r2SCAN gives ordered Ge0.5Si0.5(0001) surface [R-3m, #166] a γ_surf of 1.36 J m-2.
r2SCAN predicts that KAlSb4(103) surface [Pnma, #62] (remark: perhaps lowered by a distortion) has a γ_surf of 0.45 J m-2.
r2SCAN gives Zn5Ga16Sn3SbAs23(001) surface [P1, #1] a γ_surf of 0.54 J m-2.
r2SCAN gives TaMo2Te4(010) surface [P-1, #2] a γ_surf of 0.27 J m-2.
r2SCAN predicts that Ca3Sc2Si3O12(110) surface [Ia-3d, #230] (remark: may be polar) has a γ_surf of 2.27 J m-2.
PBEsol predicts that the (001) surface of Zr2GeSiTe2 [P-4m2] has a γ_surf of 0.20 J m-2.
r2SCAN predicts that CsInO2(100) surface [Pna2_1, #33] has a γ_surf of 0.68 J m-2.
r2SCAN gives Lu2IrAl3(10-12) surface [P6_3/mmc, #194] a γ_surf of 1.67 J m-2.